First-principles data

r²SCAN predicts that a freestanding 1.13-nm-thick (110)-oriented thin film of cubic CoSi2 (cobalt disilicide) [Fm-3m, #225] (6 atomic planes, ordered array of 5 H adatoms per nm² on the upper surface, at 300 K, current flow in the [1-10] direction, resolved by projecting onto atom-centered spheres) has a relative contribution of adsorbed hydrogen to the ballistic conductance of 0.3 %, a layer-resolved ballistic conductance fraction (layer 1 from the top, mixed Co–Si plane) of 20.5 %, a layer-resolved ballistic conductance fraction (layer 2 from the top, mixed Co–Si plane) of 14.8 %, a layer-resolved ballistic conductance fraction (layer 3 from the top, mixed Co–Si plane) of 13.7 %, a layer-resolved ballistic conductance fraction (layer 4 from the top, mixed Co–Si plane) of 14.3 % and a layer-resolved ballistic conductance fraction (layer 5 from the top, mixed Co–Si plane) of 13.6 %.
r²SCAN predicts that a freestanding 4.1-nm-thick (001)-oriented thin film of tetragonal TaAs (tantalum monoarsenide) [I41md, #109] (asymmetric slab of 28 atomic layers, Ta-terminated top surface, T = 300 K, transport along the higher-conductance in-plane <100> direction, projected onto atomic spheres) (remark: the relaxation wasn't fully converged; magnetic here, unlike the bulk, perhaps spuriously; its moments are unsure) has a relative contribution of atomic layer 19 from the top (tantalum) to the ballistic conductance of 3.9 %, a relative contribution of atomic layer 20 from the top (arsenic) to the ballistic conductance of 0.6 %, a relative contribution of atomic layer 21 from the top (tantalum) to the ballistic conductance of 4.0 %, a relative contribution of atomic layer 22 from the top (arsenic) to the ballistic conductance of 1.0 %, a relative contribution of atomic layer 23 from the top (tantalum) to the ballistic conductance of 5.7 % and a relative contribution of atomic layer 24 from the top (arsenic) to the ballistic conductance of 0.9 %.
r²SCAN predicts that a freestanding 2.95-nm-thick (001)-oriented thin film of tetragonal NbAs (niobium monoarsenide) [I41md, #109] (asymmetric slab of 20 atomic layers, Nb-terminated top surface, T = 300 K, transport along the higher-conductance in-plane <100> direction, projected onto atomic spheres) (remark: magnetic here, unlike the bulk, perhaps spuriously) has a relative contribution of atomic layer 19 from the top (niobium) to the ballistic conductance of 9.6 % and a relative contribution of atomic layer 20 from the top (arsenic) to the ballistic conductance of 8.8 %.
r²SCAN gives a freestanding 1.04-nm-thick (100)-oriented thin film of cubic RuAl (ruthenium monoaluminide) [Pm-3m, #221] (7-atomic-layer slab, Al termination on both surfaces, ordered Cl overlayer adsorbed on the upper one at a coverage of 5.6 atoms/nm², 300 K, current ∥ [010], atomic-sphere projection) a relative contribution of adsorbed chlorine to the ballistic conductance of 0.8 %.